(101)-oriented α-cristobalite SiO₂ with a single-silanol surface concentration of 4.9 × 10¹⁴ cm⁻², C atom (bonded to H, 2 C and Sc; C-C 1.41 Å, C-Sc 2.49 Å; one of 10 alike) of intact adsorbed ScCp3, adsorption density 0.61 nm⁻² | PBEsol ΔSCF on r²SCAN+rVV10 geometries (remark: not checked against measurements; partly dissociated, with a bond stretched by over 18%) | core-level C 1s binding-energy shift (relative to C bonded to H, 2 C and Sc in gaseous ScCp3) -0.39 eV
bare Ru(0001), C atom (in C4H4S; bonded to H and C, and to 3 Ru of the surface) of reacted thiophene (rearranged), coverage 0.99 per nm² | r²SCAN ΔSCF on r²SCAN+rVV10 geometries (remark: not checked against measurements; other products may be lower) | core-level C 1s binding-energy shift (relative to C bonded to H, C and S in gaseous thiophene, after adding the adsorbate-free surface's work function) -1.55 eV | initial-state part of the C 1s shift (relative to C bonded to H, C and S in gaseous thiophene, after adding the adsorbate-free surface's work function) 1.69 eV | final-state (screening) part of the C 1s shift (relative to C bonded to H, C and S in gaseous thiophene, after adding the adsorbate-free surface's work function) -3.24 eV
clean (1̄11) face of HfO₂ in the monoclinic phase, C atom (bonded to H, O and 2 C) of intact adsorbed iPrOH, adsorption density 0.76 nm⁻² | PBEsol ΔSCF on r²SCAN+rVV10 geometries (remark: not checked against measurements) | core-level C 1s binding-energy shift (relative to C bonded to H, O and 2 C in gaseous iPrOH) -0.41 eV